Calculated properties

SrRuZnP (101) in P4/nmm, thickness t = 11.1 Å by PBEsol → specific surface energy 0.84 J m-2
Au₇Ag₅ (010) in C2/m, thickness t = 13.0 Å by r2SCAN → average nearest-neighbor distance 2.842 Å, z_max − z_min of the slab's atomic positions 11.58 Å, minimum interatomic distance 2.801 Å
Ag2CdSnSe4 in Pm, neutral Cd-on-Sn antisite, 32-atom cell, from the pure elements by r2SCAN+SOC (remark: doubtful: it includes the strain energy of another functional's geometry) → defect formation enthalpy ΔH_f 0.06 eV
Hg₂MnTcF₁₂ in C2/m by rev-vdW-DF2 (remark: doubtful: the cell isn't fully relaxed) → net magnetic moment μ 0.17 μB/atom
rubidium copper trichloride (RbCuCl₃) in C2/c, neutral lithium interstitial, 40-atom supercell by r2SCAN+D3(BJ) → total spin magnetic moment of the cell 7 Bohr magnetons, maximum site-projected spin moment 0.574 Bohr magnetons
bismuth oxyselenide (Bi₂O₂Se) in I4/mmm, substitutional carbon on the selenium site, on 1 of 5 sublattice sites by PBEsol → calculated largest spacing between adjacent energy levels near the Fermi level 0.444 eV, calculated electronic gap between occupied and empty levels 0.444 eV
La₂Ir₄CuP₃ in P4̄m2, substitutional lutetium on the lanthanum site, on 1 of 6 sublattice sites by r2SCAN+D3(BJ)-ATM (remark: doubtful: it includes the strain energy of another functional's geometry) → ΔE_sub 0.35 eV
ScVFe₂ in P4/mmm by HSE06 (remark: doubtful: it includes the strain energy of another functional's geometry) → formation energy from the elements 0.32 eV per atom
Cd₂YAg in Imm2 by SevenNet-0 (machine-learned potential) → G_H 10.00 GPa, polycrystalline Young's modulus (Hill) 28.47 GPa, Poisson's ratio (Voigt–Reuss–Hill average) 0.423, polycrystalline longitudinal elastic wave velocity v_l 3.103 km/s, transverse wave speed c_T in a polycrystalline solid 1.132 km/s, elastic Debye temperature θ_D 135.7 K
SrIrCuZn (112̄0) in R3m, thickness t = 6.4 Å by r2SCAN → average nearest-neighbor distance 2.573 Å, z_max − z_min of the slab's atomic positions 4.492 Å, minimum interatomic distance 2.436 Å
Ca₆Sc₂Cu₃Au₅ in I4mm by PBEsol → cell volume per atom 21.2 A^3/atom
LiAuC₂ (112̄0) in P6̄m2, thickness t = 16.9 Å by HSE06 → ionization energy 6.72 eV